| Formula | Symmetry | System | Theory | Remark | Result |
|---|---|---|---|---|---|
| LiTaO3 | R3c | LiNbO3-type structure, in biaxial tension in (0001), equal strains in the plane, free along its normal | RPBE | not checked against measurements; the structure may change to another form before the highest stress; the functionals may not fail in the same way; in r2SCAN an instability sets in before the peak | ideal biaxial strength (first peak of the true stress) 20.5 GPa; engineering biaxial strain at the peak stress 20 % |
| AlAs | F-43m | in biaxial tension in (110), equal strains in the plane, free along its normal | RPBE | not checked against measurements | ideal biaxial strength (first peak of the true stress) 11.5 GPa; engineering biaxial strain at the peak stress 16 % |
| CdTe | F-43m | in biaxial tension in (111), equal strains in the plane, free along its normal | HSE06 on r2SCAN geometries | not checked against measurements; in r2SCAN an instability sets in before the peak | ideal biaxial strength (estimated at r2SCAN's peak strain) 6.62 GPa |